Computed values

We ran scalar-relativistic ωB97M-V on a free pair of neutral rhenium and bismuth atoms (lowest-energy state found, with respect to the isolated atoms) (remark: not checked against measurements; lacks spin-orbit coupling, which matters here) and found that its E_int at R = 2 Å is 3.346 eV, its E_int at R = 2.2 Å is 0.082 eV and its E_int at R = 2.4 Å is -0.976 eV.